Simulation summary

Formula & System & Functional & Remark & Result \\
\hline
gaseous Ti(OtBu) & name: (tert-butoxo)titanium & ωB97X-D3(BJ) & a ground state's spin is unsure & ZPE 3.426 eV \\
gaseous SiMe⁺ & singlet, cation of: methylsilicon & ωB97X-D3(BJ) & - & ZPE 0.921 eV; smallest harmonic wavenumber 466 cm^-1; maximum harmonic wavenumber ν̃_max 3084 cm^-1 \\
gaseous AsO2(OH)⁺ & doublet, cation of: hydroxodioxoarsenic & ωB97X-D3(BJ) & - & ZPE 0.529 eV; smallest harmonic wavenumber 226 cm^-1; maximum harmonic wavenumber ν̃_max 3685 cm^-1 \\
gaseous CF3CH2OCF2CHF2 & name: 1,1,2,2-tetrafluoroethyl 2,2,2-trifluoroethyl ether & ωB97X-D3(BJ) & - & ZPE 2.295 eV \\
gaseous W(tBu)Cl5⁺ & doublet, rearranged, cation of: (tert-butyl)pentachlorotungsten & ωB97X-D3(BJ) & - & ZPE 3.540 eV \\
gaseous GeCl2(OMe) & name: dichloro(methoxo)germanium & ωB97X-D3(BJ) & - & ZPE 1.221 eV; smallest harmonic wavenumber 64 cm^-1; maximum harmonic wavenumber ν̃_max 3148 cm^-1 \\
gaseous NbI3 & name: niobium triiodide & ωB97X-D3(BJ) & - & ZPE 0.053 eV \\
gaseous RuF6⁺ & quartet, cation of: ruthenium hexafluoride & ωB97X-D3(BJ) & a ground state's spin is unsure; the ion may have a lower form & ZPE 0.370 eV; smallest harmonic wavenumber 50 cm^-1; maximum harmonic wavenumber ν̃_max 843 cm^-1 \\